{"compound": "LiN3", "space_group": "R-3m", "system": "O substituting for N (1-fold site), 1 in 24", "method": "rSCAN", "total magnetic moment per cell [μ_B]": 1}
{"compound": "ordered Mg0.5Cd0.5S0.5Se0.5", "space_group": "Cm, no. 8", "system": "neutral interstitial cadmium (Cd_i), relative to the pure elements, supercell of 36 atoms", "method": "HSE06", "energy of formation [eV]": 2.93}
{"compound": "Ti2Rh intermetallic", "space_group": "I4/mmm, no. 139", "system": "(001) face, 19.4 Å thin film", "method": "r2SCAN+D3(BJ)-ATM", "WF [eV]": 4.20}
{"compound": "TaGa2Al", "system": "(100) film, about 11 Å thick ({110} on the underlying tetragonal axes), with Sn for the outermost Al", "method": "PBEsol", "WF [eV]": 4.55}
{"compound": "strontium gold phosphide (SrAuP)", "space_group": "I4_1md, no. 109", "system": "(100) face, 10.7 Å thin film", "method": "HSE06", "remark": "doubtful: this k-mesh is coarse for a metal", "WF [eV]": 3.29}
{"compound": "K2Rb3AuO2Te", "space_group": "Pmm2, no. 25", "method": "r²SCAN", "remark": "doubtful", "harmonic mean of the directional hole effective masses [mₑ]": 2.080}
{"compound": "TlGeSbBr6", "space_group": "P312, no. 149", "system": "neutral oxygen at an interstitial site (O_i), relative to the pure elements, supercell of 27 atoms", "method": "MACE-MPA-0+D3(BJ) (machine-learned potential)", "energy of formation [eV]": 1.50}
{"compound": "Y5Ru4Ga intermetallic", "space_group": "P4/mmm, no. 123", "system": "neutral vacancy on the yttrium sublattice (VY) (8-fold site), 40-atom supercell", "method": "r²SCAN", "average outward movement of the atoms coordinating the defect site [Å]": 0.001, "maximum atomic displacement in the host lattice [Å]": 0.244}
{"compound": "Ta2Nb2Cr3 intermetallic", "space_group": "P3m1, no. 156", "method": "SCAN", "remark": "doubtful: it includes the strain energy of another functional's geometry", "excess enthalpy over a mechanical mixture of P6/mmm Ta4Cr3 and P6/mmm Nb4Cr3 [meV/atom]": 0.449}
{"compound": "ordered CdGeP1.5As0.5", "space_group": "C2, no. 5", "method": "r2SCAN+rVV10", "harmonic mean of the directional hole effective masses [mₑ]": 0.153}
{"compound": "aluminum boride (AlB2)", "space_group": "P6/mmm, no. 191", "method": "PBEsol", "DOS within ~0.4 eV of E_F [states/eV per atom]": 0.125}
{"compound": "CaP2O4H4", "space_group": "C2/c, no. 15", "system": "neutral vacancy on the phosphorus sublattice (VP), 44-atom supercell", "method": "r²SCAN", "computed widest gap in the density of states around E_F [eV]": 2.512, "computed ε(lowest unoccupied) − ε(highest occupied) [eV]": 2.017}